{"compound": "a Si dangling bond (backed by three O) near the interface of SiO2 on the polar faces of 4H-SiC", "system": "4.6 Å into the amorphous SiO2 from interface 1, the Si face, (0001), of 4H-SiC against SiO2, total charge 0, reaction: Si-Cl + H2O → Si-OH + HCl", "method": "HSE06 + transition-state theory with a kT/h prefactor", "remark": "one path at one site in one model; the bonds that change differ from those named; an end point may not be fully relaxed; the path dips below its end; the products have a lower arrangement; not checked against measurements", "log10 of the reverse-reaction rate per second with zero-point vibrational energy correction, 125 °C": -4.2, "log10 of the reverse-reaction rate per second with zero-point vibrational energy correction, 400 °C": 3.0}
{"compound": "a regular Si-O bond near the interface of SiO2 on Si(001)", "system": "0.7 Å into the amorphous SiO2 from interface 1, total charge 0, reaction: among the atoms of Si-O + H2O, a step that breaks O-H and forms Si-O and O-H", "method": "HSE06 + transition-state theory with a kT/h prefactor", "remark": "one path at one site in one model; a more direct path may be much lower; not checked against measurements", "log10 of the reverse-reaction rate per second with zero-point vibrational energy correction, 125 °C": 10.1, "log10 of the reverse-reaction rate per second with zero-point vibrational energy correction, 400 °C": 11.5}
{"compound": "ordinary oxygen site in the vicinity of the interface of amorphous SiO2 on amorphous InGaZnO4", "system": "1.6 Å into the amorphous SiO2 from interface 1, total charge +1, reaction: O-H → H on another O, sought towards the channel's middle", "method": "HSE06 + transition-state theory with a kT/h prefactor", "remark": "one path at one site in one model; not checked against measurements", "log10 of the reverse-reaction rate per second with zero-point vibrational energy correction, 125 °C": 7.8, "log10 of the reverse-reaction rate per second with zero-point vibrational energy correction, 400 °C": 10.1}
{"compound": "vacant O site near the interface of amorphous Al2O3 on bixbyite-phase In2O3(001)", "system": "2.5 Å into the bixbyite In2O3 from interface 2, total charge +1, reaction: H in the O vacancy → the vacancy + H on a nearby anion", "method": "HISS + transition-state theory with a kT/h prefactor", "remark": "one path at one site in one model; the products have a lower arrangement; not checked against measurements", "log10 of the reverse-reaction rate per second with zero-point vibrational energy correction, 125 °C": 5.1, "log10 of the reverse-reaction rate per second with zero-point vibrational energy correction, 400 °C": 8.5}
{"compound": "a Si dangling bond (backed by three Si) near the interface of SiO2 on Si0.75Ge0.25(001) strained to Si", "system": "0.8 Å into the Si0.75Ge0.25 from interface 2, total charge -1, reaction: Si-H + H in a bond of the channel → bare Si + H2", "method": "HSE06 + transition-state theory with a kT/h prefactor", "remark": "one path at one site in one model; the bonds that change differ from those named; the products have a lower arrangement; this method missed its lab check", "log10 of the reverse-reaction rate per second with zero-point vibrational energy correction, 125 °C": 7.8, "log10 of the reverse-reaction rate per second with zero-point vibrational energy correction, 400 °C": 10.1}
{"compound": "near-interface Si dangling bond with three Si back-bonds at Si2N2O/Si(001)", "system": "1.0 Å into the Si from interface 2, total charge -1, reaction: Si-H + H in a bond of the channel → bare Si + H2", "method": "HSE06 + transition-state theory with a kT/h prefactor", "remark": "one path at one site in one model; the bonds that change differ from those named; the products have a lower arrangement; this method missed its lab check", "log10 of the reverse-reaction rate per second with zero-point vibrational energy correction, 125 °C": 3.1, "log10 of the reverse-reaction rate per second with zero-point vibrational energy correction, 400 °C": 7.4}
{"compound": "ordinary oxygen site in the vicinity of the interface of amorphous HfO2 on amorphous In2O3", "system": "3.7 Å into the amorphous In2O3 from interface 1, total charge +1, reaction: O-H → H on another O, sought towards the channel's middle", "method": "HISS + transition-state theory with a kT/h prefactor", "remark": "one path at one site in one model; not checked against measurements", "log10 of the reverse-reaction rate per second with zero-point vibrational energy correction, 125 °C": 6.5, "log10 of the reverse-reaction rate per second with zero-point vibrational energy correction, 400 °C": 9.4}
{"compound": "regular homopolar Si-Si bond near the Si4O5N2/Si(001) interface", "system": "1.0 Å into the Si from interface 1, total charge +1, reaction: among the atoms of Si-H-Si, a step that breaks Si-H and Si-H and forms Si-Si and O-H", "method": "HISS + transition-state theory with a kT/h prefactor", "remark": "one path at one site in one model; a more direct path may be much lower; the products have a lower arrangement; not checked against measurements", "log10 of the reverse-reaction rate per second with zero-point vibrational energy correction, 125 °C": 4.4, "log10 of the reverse-reaction rate per second with zero-point vibrational energy correction, 400 °C": 8.1}
{"compound": "V_O defect in the interface region of a-Al2O3 on a-InGa3Zn2O8", "system": "6.7 Å into the amorphous InGa3Zn2O8 from interface 2, total charge +1, reaction: H in the O vacancy → the vacancy + H on a nearby anion", "method": "HSE06 + transition-state theory with a kT/h prefactor", "remark": "one path at one site in one model; more than one step, with one saddle converged; the products have a lower arrangement; not checked against measurements", "log10 of the reverse-reaction rate per second with zero-point vibrational energy correction, 125 °C": -6.4, "log10 of the reverse-reaction rate per second with zero-point vibrational energy correction, 400 °C": 1.7}
{"compound": "an O vacancy near the interface of amorphous HfO2 on amorphous InGaZn4O7", "system": "0.8 Å into the amorphous HfO2 from interface 2, total charge 0, reaction: the O vacancy + H2 → 2 H on its cations", "method": "HSE06 + transition-state theory with a kT/h prefactor", "remark": "one path at one site in one model; may include a change elsewhere in the stack; not checked against measurements", "log10 of the reverse-reaction rate per second with zero-point vibrational energy correction, 125 °C": -0.8, "log10 of the reverse-reaction rate per second with zero-point vibrational energy correction, 400 °C": 5.0}
{"compound": "V_O defect in the interface region of a-Al2O3 on a-InGaZnO4", "system": "1.4 Å into the amorphous Al2O3 from interface 2, total charge +2, reaction: H in the O vacancy + H on a nearby anion → the vacancy + H2", "method": "r2SCAN + transition-state theory with a kT/h prefactor", "remark": "one path at one site in one model; the end differs between HSE06 and r2SCAN; not checked against measurements", "log10 of the reverse-reaction rate per second with zero-point vibrational energy correction, 125 °C": 1.9, "log10 of the reverse-reaction rate per second with zero-point vibrational energy correction, 400 °C": 6.7}
{"compound": "regular Hf-O bond near the interface of monoclinic HfO2(001) on amorphous SiO2", "system": "0.3 Å into the monoclinic HfO2 from interface 1, total charge 0, reaction: Hf-O + HF → Hf-F + H-O", "method": "r2SCAN+rVV10 + transition-state theory with a kT/h prefactor", "remark": "one path at one site in one model; the bonds that change differ from those named; not checked against measurements", "log10 of the reverse-reaction rate per second with zero-point vibrational energy correction, 125 °C": 10.0, "log10 of the reverse-reaction rate per second with zero-point vibrational energy correction, 400 °C": 11.4}
{"compound": "N dangling bond (backed by three Si) near the interface of Si3N4 on Si(111)", "system": "5.2 Å into the amorphous Si3N4 from interface 1, total charge 0, reaction: N• + H2 → N-H + H", "method": "r2SCAN + transition-state theory with a kT/h prefactor", "remark": "one path at one site in one model; not checked against measurements", "log10 of the reverse-reaction rate per second with zero-point vibrational energy correction, 125 °C": 10.4, "log10 of the reverse-reaction rate per second with zero-point vibrational energy correction, 400 °C": 11.6}
{"compound": "threefold-coordinated Ga with a dangling bond, bonded to two As and one O, near the interface of Al2O3 on the Ga-terminated GaAs(001) surface", "system": "0.8 Å into the GaAs from interface 1, the upper cation-terminated (001) face of GaAs against Al2O3, total charge 0, reaction: Ga-H + HF → Ga-F + H2", "method": "r2SCAN + transition-state theory with a kT/h prefactor", "remark": "one path at one site in one model; the products have a lower arrangement; not checked against measurements", "log10 of the reverse-reaction rate per second with zero-point vibrational energy correction, 125 °C": -5.5, "log10 of the reverse-reaction rate per second with zero-point vibrational energy correction, 400 °C": 2.3}
{"compound": "a Si dangling bond (backed by two Ge and one O) near the interface of HfO2/SiO2 on Si0.75Ge0.25(001) strained to Si", "system": "0.4 Å into the Si0.75Ge0.25 from interface 4, the lower (001) face of Si0.75Ge0.25 against SiO2, total charge 0, reaction: Si-H + NH3 → Si-NH2 + H2", "method": "r2SCAN + transition-state theory with a kT/h prefactor", "remark": "one path at one site in one model; the products have a lower arrangement; not checked against measurements", "log10 of the reverse-reaction rate per second with zero-point vibrational energy correction, 125 °C": -4.8, "log10 of the reverse-reaction rate per second with zero-point vibrational energy correction, 400 °C": 2.7}
{"compound": "an O vacancy near the interface of amorphous Al2O3 on ZnO(11-20)", "system": "2.3 Å into the ZnO from interface 1, total charge +1, reaction: H in the O vacancy → the vacancy + H on a nearby anion", "method": "HSE06 + transition-state theory with a kT/h prefactor", "remark": "one path at one site in one model; the products have a lower arrangement; not checked against measurements", "log10 of the reverse-reaction rate per second with zero-point vibrational energy correction, 125 °C": 8.8, "log10 of the reverse-reaction rate per second with zero-point vibrational energy correction, 400 °C": 10.7}
{"compound": "an As dangling bond (backed by one Al, one Ga and one In) near the interface of Al2O3 on As-terminated In0.5Ga0.5As(001)", "system": "1.0 Å into the In0.5Ga0.5As from interface 2, the lower As-terminated (001) face of In0.5Ga0.5As against Al2O3, total charge +1, reaction: As-H + H on an anion → bare As + H2", "method": "HSE06 + transition-state theory with a kT/h prefactor", "remark": "one path at one site in one model; the bonds that change differ from those named; an end point may not be fully relaxed; more than one step, with one saddle converged; a lower spin state wasn't relaxed; not checked against measurements", "log10 of the reverse-reaction rate per second with zero-point vibrational energy correction, 125 °C": 3.6, "log10 of the reverse-reaction rate per second with zero-point vibrational energy correction, 400 °C": 7.6}
{"compound": "a Si dangling bond (backed by two Si and one O) near the interface of HfO2 on Si(001)", "system": "0.6 Å into the Si from interface 2, the lower (001) face of Si against HfO2, total charge 0, reaction: Si• + NH3 → Si-NH2 + H", "method": "LC-ωPBE + transition-state theory with a kT/h prefactor", "remark": "one path at one site in one model; the bonds that change differ from those named; the released atom ends up bonded, not free; not checked against measurements", "log10 of the reverse-reaction rate per second with zero-point vibrational energy correction, 125 °C": 4.8, "log10 of the reverse-reaction rate per second with zero-point vibrational energy correction, 400 °C": 8.4}
{"compound": "ordinary oxygen site in the vicinity of the interface of amorphous Al2O3 on amorphous InGaZn4O7", "system": "2.2 Å into the amorphous InGaZn4O7 from interface 1, total charge +1, reaction: O-H → H on another O, sought towards the channel's middle", "method": "r2SCAN + transition-state theory with a kT/h prefactor", "remark": "one path at one site in one model; not checked against measurements", "log10 of the reverse-reaction rate per second with zero-point vibrational energy correction, 125 °C": 4.4, "log10 of the reverse-reaction rate per second with zero-point vibrational energy correction, 400 °C": 8.1}
{"compound": "V_O defect in the interface region of a-HfO2 on a-Al2O3", "system": "1.9 Å into the amorphous HfO2 from interface 1, total charge 0, reaction: the O vacancy + H2 → 2 H on its cations", "method": "HISS + transition-state theory with a kT/h prefactor", "remark": "one path at one site in one model; not checked against measurements", "log10 of the reverse-reaction rate per second with zero-point vibrational energy correction, 125 °C": -5.7, "log10 of the reverse-reaction rate per second with zero-point vibrational energy correction, 400 °C": 2.2}
{"compound": "V_O defect in the interface region of a-HfO2 on a-InGaZnO4", "system": "0.5 Å into the amorphous InGaZnO4 from interface 2, total charge 0, reaction: the O vacancy + H2 → 2 H on its cations", "method": "r2SCAN + transition-state theory with a kT/h prefactor", "remark": "one path at one site in one model; the H2 is bound to the site; not checked against measurements", "log10 of the reverse-reaction rate per second with zero-point vibrational energy correction, 125 °C": 5.0, "log10 of the reverse-reaction rate per second with zero-point vibrational energy correction, 400 °C": 8.5}
{"compound": "dangling bond of N3≡Ga• type near the SiO2 interface with both polar faces of GaN", "system": "0.7 Å into the GaN from interface 1, the Ga face, (0001), of GaN against SiO2, total charge 0, reaction: among the atoms of Ga• + HF, a step that breaks Ga-O, Ga-F, Ga-O and O-H and forms Ga-F and H-H", "method": "LC-ωPBE + transition-state theory with a kT/h prefactor", "remark": "one path at one site in one model; a more direct path may be much lower; an end point may not be fully relaxed; may include a change elsewhere in the stack; more than one step, with one saddle converged; not checked against measurements", "log10 of the reverse-reaction rate per second with zero-point vibrational energy correction, 125 °C": 3.6, "log10 of the reverse-reaction rate per second with zero-point vibrational energy correction, 400 °C": 7.6}
{"compound": "V_O defect in the interface region of a-HfO2 on a-InGa3Zn2O8", "system": "0.7 Å into the amorphous InGa3Zn2O8 from interface 1, total charge 0, reaction: the O vacancy + H2 → 2 H on its cations", "method": "r2SCAN+rVV10 + transition-state theory with a kT/h prefactor", "remark": "one path at one site in one model; an end point may not be fully relaxed; more than one step, with one saddle converged; the products have a lower arrangement; not checked against measurements", "log10 of the reverse-reaction rate per second with zero-point vibrational energy correction, 125 °C": 9.3, "log10 of the reverse-reaction rate per second with zero-point vibrational energy correction, 400 °C": 11.0}
{"compound": "gallium dangling bond back-bonded to three nitrogen atoms near the interface of Al2O3 with the (0001) surface of Al0.25Ga0.75N", "system": "0.9 Å into the Al0.25Ga0.75N from interface 1, the Ga face, (0001), of Al0.25Ga0.75N against Al2O3, total charge 0, reaction: Ga• + HF → Ga-F + H", "method": "RPBE + transition-state theory with a kT/h prefactor", "remark": "one path at one site in one model; the released atom ends up bonded, not free; not checked against measurements", "log10 of the reverse-reaction rate per second with zero-point vibrational energy correction, 125 °C": 8.0, "log10 of the reverse-reaction rate per second with zero-point vibrational energy correction, 400 °C": 10.2}